Simulation summary

| formula | system | functional | remark | g(EF) for cation layer 7 [per eV per cation] | g(EF) for cation layer 8 [per eV per cation] |
|---|---|---|---|---|---|
| (001)-oriented polar orthorhombic Hf0.5Zr0.5O2 (space group Pca2_1) between short-circuited (110)-oriented molybdenum electrodes | 8 cation planes thick, ordered alloy, at +2% biaxial strain, bcc Mo strained to fit the film, abrupt single-domain model, polarization counted from cubic fluorite, planes counted from the interface that the polarization points away from | r²SCAN+rVV10 | not checked against measurements | 0.012 | 0.19 |